Computed values

r2SCAN on r2SCAN+rVV10 geometries run on bare TiN(100), S atom (bonded to H and C, and to Ti of the surface) of intact adsorbed BuSH, coverage 0.86 per nm² finished: Bader atomic charge q(S) in the electronic ground state = -0.04 e, final-state Bader charge of S, including the core-hole charge = -0.20 e, number of electrons gained by the adsorbate on core-hole formation from Bader analysis, which overestimates the charge transfer = 0.86
r2SCAN-D4/SMD//B3LYP-D4 run on aqueous-phase reaction between HF and Si(NH₂)₂(NHSiH₃)₂ forming NH₃ and SiF(NH₂)(NHSiH₃)₂, in pure water, 1 M undissociated molecules, continuum solvation only (remark: checked against only a few measurements; the continuum hydrates HF too weakly) finished: Gibbs free energy change for the reaction at 25 °C = -96.0 kJ mol⁻¹
PBEsol on r2SCAN+rVV10 geometries run on slab model of the antipolar orthorhombic Pbca HfO₂ (001) surface (free-standing, 6 cation layers), reference cell for hkl: 10.0 × 5.2 × 5.0 Å, adsorbate loading per face: 5 H₂O per 52 Å² (remark: the same calculation in r2SCAN+rVV10 missed its lab check) finished: surface energy σ (mean of both faces, relative to the crystal and free H2O at 0 K) = -0.33 J/m², reaction energy per H₂O taken up by the bare film (negative if exothermic) = -1.361 eV
r²SCAN run on wurtzite GaN with Ca on 8.33% of the cation sites and Zr on 8.33% of the cation sites, stress-free, one quasi-random Ga40Ca4Zr4N48 cell, uniform polarization reversal through the layered hexagonal structure (remark: the same calculation in r2SCAN+rVV10 missed its lab check; real films switch at far lower fields) finished: ideal coercive field from the steepest point of the switching energy profile, forward = 31.6 MV/cm, backward intrinsic coercive field (maximum-slope estimate from the switching path) = 28.4 MV/cm
RPBE + transition-state theory with a kT/h prefactor run on O vacancy near the amorphous HfO₂/amorphous Al₂O₃ interface, 0.9 Å into the amorphous Al2O3 from interface 1, total charge 0, reaction: the O vacancy + H2 → 2 H on its cations (remark: one path at one site in one model; the products have a lower arrangement; not checked against measurements) finished: log10(k_reverse [s⁻¹]) at 125 °C, incl. ZPE = 1.0, log10(k_reverse [s⁻¹]) at 400 °C, incl. ZPE = 6.1
r²SCAN run on amorphous Ga-Zn oxide (Ga:Zn = 1:2), Ga atom (bonded to 3 O and 1 H; to 4 O without the defect; 1.76 Å from the defect) at an O vacancy holding two H (charge +2; as one H on metal and a hydroxyl; the missing O was bonded to 2 Ga and 1 Zn; nearest metals Ga at 1.8 Å, Ga at 1.9 Å, Zn at 2.3 Å, Zn at 2.7 Å and Zn at 3.6 Å) (remark: such values missed their lab check; a learned potential made the glass) finished: ⁷¹Ga quadrupole coupling constant (C_Q) = -32.9 MHz, η_Q = 0.87
RPBE//rev-vdW-DF2 run on the reaction W((CH3)3CN)2(N(CH3)2)* → W((CH3)3CN)2* + N(CH3)2* on W(110) (remark: this method puts whole depositions too far uphill) finished: reaction energy with each species adsorbed separately = -0.55 eV
ωB97X-D3(BJ) run on the gas-phase insertion Al(CH3CH(CH3)O)(CH3)2 + SiH2 → Al(CH3CH(CH3)O)(SiH2CH3)(CH3) finished: q(Al) (Hirshfeld, product) = 0.51 e, q(Si) (Hirshfeld, product) = 0.14 e